With PBE0-D3(BJ)//ωB97X-D3(BJ), we obtain for gaseous GaHMeCl (name: chlorohydrido(methyl)gallium) (remark: not checked against measurements) an AIE of 9.68 eV, an adiabatic electron affinity of 0.57 eV and an E(neutral) − E(anion) at the anion's equilibrium geometry of 1.57 eV.
With ωB97M-V//ωB97X-D3(BJ), we obtain for gaseous SiOF (name: fluorooxosilicon) an AIE of 10.07 eV.
With B2GP-PLYP-D3(BJ)//ωB97X-D3(BJ), we obtain for gaseous TiH4 (name: titanium tetrahydride) (remark: not checked against measurements; an electronic state is unsure) an adiabatic ionization potential with rearrangement of the cation of 7.34 eV.
With r2SCAN-D4//ωB97X-D3(BJ), we obtain for gaseous Zn(CF3)2 (name: bis(trifluoromethyl)zinc) (remark: not checked against measurements) an AIE of 9.87 eV, an adiabatic electron affinity of 1.06 eV and an E(neutral) − E(anion) at the anion's equilibrium geometry of 2.22 eV.
With PBE0-D3(BJ)//ωB97X-D3(BJ), we obtain for gaseous AlMe2 (name: dimethylaluminium) an AIE of 6.20 eV.
Calculations on gaseous In(CH2tBu)Cl2 (name: dichloro(neopentyl)indium) with B2GP-PLYP-D3(BJ)//ωB97X-D3(BJ) (remark: not checked against measurements; the ion is at best metastable) yield an AIE of 9.16 eV.
Calculations on gaseous InH2(CO) (name: carbonyldihydridoindium) with ωB97M-V//ωB97X-D3(BJ) (remark: not checked against measurements) yield an AIE of 6.30 eV.
With ωB97M-V//ωB97X-D3(BJ), we obtain for gaseous InH(NHMe) (name: hydrido(methylamido)indium) (remark: not checked against measurements) an AIE of 6.51 eV.
With r2SCAN-D4//ωB97X-D3(BJ), we obtain for gaseous Al(iPr) (name: isopropylaluminium) an AIE of 6.99 eV.
With B2GP-PLYP-D3(BJ)//ωB97X-D3(BJ), we obtain for gaseous Ge(SiMe3)Cl3 (name: trichloro(trimethylsilyl)germane) (remark: not checked against measurements) an AIE of 9.11 eV, an adiabatic electron affinity of 1.13 eV and an E(neutral) − E(anion) at the anion's equilibrium geometry of 2.99 eV.
With ωB97M-V//ωB97X-D3(BJ), we obtain for gaseous InCl(NEt2) (name: chloro(diethylamido)indium) (remark: not checked against measurements; the ion is at best metastable) an AIE of 6.91 eV.
Calculations on gaseous AlHMe (name: hydrido(methyl)aluminium) with B2GP-PLYP-D3(BJ)//ωB97X-D3(BJ) yield an AIE of 6.55 eV.
Calculations on gaseous PtMe (name: methylplatinum) with PBE0-D3(BJ)//ωB97X-D3(BJ) (remark: not checked against measurements; lacks the spin-orbit correction) yield an AIE of 8.80 eV.
Calculations on gaseous SFCl (name: chlorofluorosulfur) with PBE0-D3(BJ)//ωB97X-D3(BJ) yield an AIE of 9.54 eV.
With CCSD(T)//ωB97X-D3(BJ), we obtain for gaseous NBr3 (name: nitrogen tribromide) (remark: not checked against measurements) an AIE of 9.15 eV, a vertical electron affinity (VEA) of 1.59 eV, an adiabatic electron affinity of 2.42 eV and an E(neutral) − E(anion) at the anion's equilibrium geometry of 3.33 eV.
Calculations on gaseous ReO3 (name: rhenium trioxide) with B2GP-PLYP-D3(BJ)//ωB97X-D3(BJ) (remark: not checked against measurements) yield an AIE of 10.21 eV, a vertical electron affinity (VEA) of 3.10 eV, an adiabatic electron affinity of 3.38 eV and an E(neutral) − E(anion) at the anion's equilibrium geometry of 3.59 eV.